First-principles data

Formula, Space group, System, Method, Result, experiment
In₃Al₂N₅, C2, -, r2SCAN, E_form -0.67 eV per atom, -
Mn₂₂IrB₆, Fm3̄m, -, r2SCAN, theoretical band gap E_g 0.00 eV, -
LaAlO3, C2/c, -, r2SCAN, E_form -3.57 eV per atom, La2Al2O6 (R-3c): formation enthalpy -3588 kJ/mol (298 K)
Ti2SnO5, P21/m, -, r2SCAN+rVV10, theoretical band gap E_g 0.24 eV, -
MoCrAl₄, Pmmm, no spin, r2SCAN, E_form -0.06 eV per atom, -
Ti4MnC3, P63/mmc, -, r2SCAN, K_0 139 GPa, -
Ba₃RhAs₃, Cmce, -, r2SCAN, theoretical direct band gap 0.24 eV, -
Gd₂SnO₅, Pbam, -, r2SCAN+rVV10, net magnetic moment μ 0.00 μB per atom, -
SrCaSi(100) slab, Pnma, -, r2SCAN, surface energy γ 0.65 J/m², -
ScIrB₂, Pnma, no spin, r2SCAN, theoretical band gap E_g 0.00 eV, -
CrHfNSe₂, R3̄m, -, r2SCAN+rVV10, volume 17.6 Å^3/atom, -
MnCoAl₂, P4/mmm, -, r2SCAN, shear modulus μ 100 GPa; elastic modulus 235 GPa, -
Mn₄N₃, C2/m, -, r2SCAN, largest local moment 3.46 μ_B; spontaneous magnetization 0.00 T; absolute DOS spin polarization at E_F 0.00 %; ferromagnetic stabilization energy relative to the lowest competing magnetic order -236 meV per magnetic atom, -
LiFe₂Pt₉, P4/mmm, -, r2SCAN, mass density 17.85 g/cm3; energy relative to competing phases 9 meV per atom; E_coh per atom 5.52 eV per atom; density of states at the Fermi level 0.65 per eV per atom, -
Np₂Pt₂Bi, P4/mbm, -, r2SCAN, net magnetic moment μ 0.00 μB per atom, -
In₂Hf₂(Se₂)(P₂Se₆)Se₄, P1̄, -, r2SCAN+rVV10, theoretical band gap E_g 0.65 eV, -